Calculated properties

PBE+D3(BJ) predicts that Al₂AsPO₈ (space group P222, orthorhombic) (ε_biax = -0.8% in the (100) plane) has a hole effective mass m_h* harmonically averaged over directions of 4.517 m_0, an E_strain of 0.933 meV per atom and a mean in-plane stress (negative in compression) of -0.904 GPa.